{"compound": "K2NiF4-type Ca₂SiO₄", "space_group": "No. 139", "system": "beryllium interstitial", "method": "r2SCAN, against HSE06's band edges", "donor ionization energy ΔE_D from the conduction band edge [eV]": 1.14, "depth ΔE of the deepest defect level from the closer of E_c and E_v [eV]": 1.14}
{"compound": "ordered Hg₀.₂₅Cd₀.₇₅O", "space_group": "No. 31", "method": "the study of doping limits (r2SCAN, against HSE06's band edges)", "CBM energy minus n-type Fermi-level pinning energy [eV]": -1.58, "p-type doping limit above the VBM [eV]": 0.78}
{"compound": "Hf₂ZrN₄", "space_group": "No. 63", "method": "r2SCAN+rVV10", "bulk modulus B [GPa]": 251}
{"compound": "YAlN₂", "space_group": "No. 26", "method": "r2SCAN", "volume [Å3/atom]": 14}
{"compound": "Ba₃Ir₄In₄", "space_group": "No. 217", "system": "(211) slab", "method": "r2SCAN", "surface formation energy [J m-2]": 0.9}
{"compound": "Au₃InSb₂", "space_group": "No. 63", "method": "r2SCAN+rVV10", "total magnetic moment per atom [μB/atom]": 0.0}
{"compound": "Ti₁₂Sn₃O₂₉(CO₃)", "space_group": "No. 1", "system": "spin-restricted", "method": "r2SCANh", "volume [Å3/atom]": 11}
{"compound": "Na₅YO₄", "space_group": "No. 61", "method": "r2SCAN", "shear modulus G [GPa]": 26, "Young's modulus [GPa]": 66}